Calculated properties

Sr₂HfZrO₆ in #25; DFT-PBEsol; average electron effective mass 0.57 m_e
HfOS in #198, +0.75% biaxial strain parallel to (001); PET-MAD-S 1.6+D3(BJ) (machine-learned potential); V/N 15 A^3/atom
beta-Ge₃N₄; SCAN; computed lowest direct band-gap energy E_dir 2.594 eV
TiPI in #156, with the lattice vectors of ZrPI; PBE+D3(BJ); softest optical mode frequency at q = 0 (negative if unstable) 98.77 1/cm
ReCl₆ in #148, under uniaxial strain of -3% in the [0001] direction; DFT (LDA); magnetic moment per atom 0.0 Bohr magnetons per atom
Ti7CN6 in R-3m; DFT-r2SCAN; V/N 10 A^3/atom
SrAgOF in #129, at p = 2 GPa; WC; V/N 15 A^3/atom
NiSi₂ in #225, under uniaxial strain of -1.2% in the [001] direction; GFN1-xTB (tight binding); softest optical mode frequency at q = 0 (negative if unstable) 171.8 1/cm
SnSi₃C₂Ge₂ in #156; DFT-PBEsol; DOS within ~0.4 eV of E_F 0.132 states/eV per atom
hexagonal Gd₂O₃, +0.5% biaxial strain parallel to (0001); DFT-PBEsol; strain perpendicular to the (0001) plane -0.610 %
NaAl₂As₂ in #166; rev-vdW-DF2; V/N 22 A^3/atom
MgEu in #221, under uniaxial strain of -3% in the [001] direction; DFT-PBE; V/N 32 A^3/atom